First-principles data

1. ZnO [P63mc], Na migration by the interstitial mechanism, wurtzite, charge +1: DFT (r2SCAN) (0 0 1) in-plane migration barrier 0.94 eV, upper bound to the energy barrier for migration in three dimensions 1.05 eV
2. Cu2ZnGeTe3S(10-1) surface [Cm], outermost layer Ge, subsurface Cu2Zn: r2SCAN+rVV10 vacuum work function 4.4 eV
3. lutetium molybdate [Pbcn], vacancy on the oxygen sublattice (V_O), 8d site (0.24, 0.32, 0.48), growth conditions most favorable to the defect: r2SCAN with HSE06 band edges midgap formation energy 1.04 eV
4. Mg0.938Mn0.062Te [P63mc], chemically disordered alloy: hybrid DFT (HSE06) computed VBM–CBM gap 3.4 eV
5. lanthanum indate(10-10) surface [P63cm], outermost layer O, subsurface LaInO, O and LaInO3, from the bulk band edges: hybrid DFT (HSE06) EA 2.4 eV
6. Sc3ZrSn2C2(0001) surface [P3m1], outermost layer Sc, subsurface C, Sc, Sn and Sc: DFT (r2SCAN) vacuum work function 4.0 eV
7. Hg2GeO4 [Fddd], Ge vacancy: r2SCAN+rVV10 with HSE06 band edges (remark: further charges may be stable) N_unpaired (q = +3) 1, N_unpaired (q = +1) 1, N_unpaired (q = 0) 0.00, N_unpaired (q = -1) 1, N_unpaired (q = -2) 0.00
8. SrAgP(0001) surface [P63/mmc], outermost layer half a layer of Sr, subsurface AgP, from the bulk band edges: hybrid DFT (HSE06) (remark: The ionisation energy lies outside the usual range, so it may be wrong) ionization energy 1.3 eV
9. Al3.5Bi0.5C3 [R-3m], random alloy: DFT (r2SCAN) (remark: The cell didn't keep the structure that is given, since its atoms moved up to 0.9 Å from their sites, so its values are those of a distorted form) formation enthalpy 0.1 eV per atom
10. Co2PdTa4Se12 [C2/m], interchange of one Co atom and one Pd atom, charge: 0: r2SCAN+rVV10 antisite pair formation energy (nearby sites) 0.90 eV
11. BaVO3 [Pm-3m], (110) surface, ending in half a plane of O over BaVO: DFT (r2SCAN) vacuum work function 3.8 eV
12. Mg3ZnO4 [P-43m], (210) surface, ending in half a plane of Mg over half a plane of O, Mg (out of MgZn) and 2 O, from the bulk band edges: hybrid DFT (HSE06) ionization energy 6.5 eV
13. Cu2MoSe4 [P-42m], substitutional nitrogen on the selenium site (N_Se): r2SCAN+rVV10 with HSE06 band edges N_unpaired (q = 0) 1, N_unpaired (q = -1) 0.00
14. PdGeS3 [C2/m], neutral vacancy on the sulfur sublattice (V_S), 4i site at (0.32, 0, 0.35), S-rich conditions: r2SCAN+rVV10 defect formation energy (no ionic relaxation) 2.71 eV, change in total magnetization 0.0 μB
15. CaAu0.5Cu0.5In2 [Cmcm], chemically disordered alloy: DFT (r2SCAN) V/N 23 Å3/atom
16. HfTi2Pt4Sb4(101) surface [I-42m], outermost layer Pt, subsurface Sb, from the bulk band edges: hybrid DFT (HSE06) EA 3.4 eV
17. Sr(In0.875Y0.125)2O4 [Pnma], chemically disordered alloy: DFT (r2SCAN) average In–O nearest-neighbor distance 2.21 Å, average Y–O nearest-neighbor distance 2.27 Å
18. CdZn2S3(010) surface [Cc], outermost layer CdZnS, subsurface S: DFT (r2SCAN) direction-averaged surface stress (tensile positive) 0.1 N/m
19. orthorhombic perovskite lanthanum gallate, vacancy on the gallium sublattice (V_Ga): r2SCAN with HSE06 band edges (remark: further charges may be stable) (1+/2−) defect level above the top of the valence band 1.25 eV, (1+/2−) defect level below the bottom of the conduction band 4.17 eV, (2−/3−) defect level above the top of the valence band 1.34 eV, (2−/3−) defect level below the bottom of the conduction band 4.07 eV
20. Bi2AsS2 [C2/m], vacancy on the sulfur sublattice (V_S), 4i site at (0.33, 0, 0.42), under the growth conditions most favorable for the defect: r2SCAN+rVV10 with HSE06 band edges ΔEf(q = +2) with the Fermi energy at the VBM 0.98 eV, ΔEf(q = +1) with the Fermi energy at the VBM 1.13 eV, ΔEf(q = 0) with the Fermi energy at the VBM 0.88 eV
21. Cu3VTe3Se [R3m], (0001) surface, ending in 3 Cu over Se, from the bulk band edges: DFT (r2SCAN) ionization energy 5.4 eV
22. SrPb(110) surface [Cmcm], outermost layer Sr, subsurface Pb: DFT (r2SCAN) surface formation energy 0.7 J m-2
23. La7GaBi2N2(103) surface [I4/mmm], outermost layer half a layer of La, subsurface Bi: r2SCAN+rVV10 surface relaxation Δz of the outer La atoms (relative to the slab center, outward positive) -0.22 Å
24. arsenic dioxide(101) surface [Pnma], outermost layer As, subsurface 2 O, from the bulk band edges: hybrid DFT (HSE06) ionization energy 8.5 eV
25. Sr2In2O5(20-1) surface [C2/m], outermost layer half a layer of O, subsurface Sr, from the bulk band edges: hybrid DFT (HSE06) ionization energy 4.0 eV
26. Sm2Co5Ga2(0001) surface [R-3m], outermost layer Co, subsurface Sm and, on the other side, outermost layer Sm, subsurface 3 Co: DFT (r2SCAN) mean surface energy γ 1.46 J m-2, average of the principal surface stresses (mean of both faces, tension positive) 3.5 N/m
27. Gd3ScO(111) surface [Pm-3m], outermost layer half a layer of O, subsurface Gd3Sc: DFT (r2SCAN) vacuum work function 3.5 eV
28. WMo2O6 [P42/mnm]: r2SCAN+U shortest W–O distance 1.92 Å, shortest Mo–O distance 2.10 Å
29. Mg5CrRh6 [Immm], (101) surface, ending in half a plane of Rh over 2 Mg, 2 Rh and MgCr: DFT (r2SCAN) vacuum work function 4.0 eV
30. manganese disulfide [R-3m]: r2SCAN+rVV10 formation energy relative to the convex hull 0.0 meV/atom, atomisation energy per atom 4.00 eV per atom, mass density 3.57 g/cm³; vs measured: MnS2 (hauerite, Pa-3): density 3.47 g/cm³ (natural mineral, specific gravity, 2.62% Fe)
31. Ag2In2Te3S [C2], (110) surface, ending in S over In and, on the other side, ending in Ag over Te: r2SCAN+rVV10 mean surface energy γ 0.43 J m-2, average of the principal surface stresses (mean of both faces, tension positive) 0.0 N/m
32. barium borate(10-17) surface [R-3c], outermost layer O, subsurface O (out of BO), B, BaO2, B (out of BO) and 2 O: DFT (r2SCAN) surface relaxation Δz of the outer O atoms (relative to the slab center, outward positive) -0.07 Å